First-principles data

We ran DFT-r2SCAN on the a-TaO₁.₈₂N₀.₄₅/4H-SiC insulator-semiconductor interface (remark: a learned potential made the glass) and found that its insulator density is 7.37 g/cm³ and its insulator's optical permittivity is 4.70. We ran DFT-r2SCAN on the a-Al₀.₈Dy₀.₂O₁.₅/GaN insulator-semiconductor interface (remark: a learned potential made the glass) and found that its insulator density is 4.12 g/cm³ and its insulator's optical permittivity is 2.86. When the a-Al₀.₅Y₀.₅O₁.₂₉N₀.₁₄/4H-SiC insulator-semiconductor interface is calculated with DFT-r2SCAN (remark: a learned potential made the glass), the insulator density is 4.05 g/cm³ and the insulator's optical permittivity is 3.42. We ran DFT-r2SCAN on the a-Hf₀.₇Al₀.₃O₁.₈₅/GaN insulator-semiconductor interface (remark: a learned potential made the glass) and found that its insulator density is 7.59 g/cm³ and its insulator's optical permittivity is 3.76. When the a-P₀.₈La₀.₂O₂.₃/4H-SiC insulator-semiconductor interface is calculated with DFT-r2SCAN (remark: a learned potential made the glass), the insulator density is 2.72 g/cm³ and the insulator's optical permittivity is 2.27. When amorphous Nd0.6Hf0.4O1.7 on 4H-SiC is calculated with DFT-r2SCAN (remark: a learned potential made the glass), the insulator density is 7.60 g/cm³ and the insulator's optical permittivity is 4.06. We ran DFT-r2SCAN on amorphous Ge2Nb2O9 on 4H-SiC (remark: a learned potential made the glass) and found that its insulator density is 3.29 g/cm³ and its insulator's optical permittivity is 3.00. We ran DFT-r2SCAN on amorphous Y0.6Al0.4O1.5 on 4H-SiC (remark: a learned potential made the glass) and found that its insulator density is 4.29 g/cm³ and its insulator's optical permittivity is 3.35. When the a-Al₀.₉Sn₀.₁O₁.₁₃N₀.₂₈/GaN insulator-semiconductor interface is calculated with DFT-r2SCAN (remark: a learned potential made the glass), the insulator density is 3.34 g/cm³ and the insulator's optical permittivity is 3.22. When amorphous Al0.7Y0.3O1.5 on GaN is calculated with DFT-r2SCAN (remark: a learned potential made the glass), the insulator density is 3.66 g/cm³ and the insulator's optical permittivity is 3.00. When the a-Y₂Zr₂O₇/4H-SiC insulator-semiconductor interface is calculated with DFT-r2SCAN (remark: a learned potential made the glass), the insulator density is 5.11 g/cm³ and the insulator's optical permittivity is 4.06. We ran DFT-r2SCAN on the a-TiO₂/GaN insulator-semiconductor interface (remark: a learned potential made the glass) and found that its insulator density is 3.38 g/cm³ and its insulator's optical permittivity is 4.89. When the a-YO₁.₂₉N₀.₁₄/4H-SiC insulator-semiconductor interface is calculated with DFT-r2SCAN (remark: a learned potential made the glass), the insulator density is 4.94 g/cm³ and the insulator's optical permittivity is 4.06. We ran DFT-r2SCAN on the a-Al₀.₆Hf₀.₄O₁.₇/GaN insulator-semiconductor interface (remark: a learned potential made the glass) and found that its insulator density is 5.74 g/cm³ and its insulator's optical permittivity is 3.25. When the a-Zr₀.₈Ca₀.₂O₁.₈/GaN insulator-semiconductor interface is calculated with DFT-r2SCAN (remark: a learned potential made the glass), the insulator density is 4.75 g/cm³ and the insulator's optical permittivity is 4.11. We ran DFT-r2SCAN on the a-Al₀.₇Ta₀.₃O₁.₈/4H-SiC insulator-semiconductor interface (remark: a learned potential made the glass) and found that its insulator density is 4.62 g/cm³ and its insulator's optical permittivity is 3.04.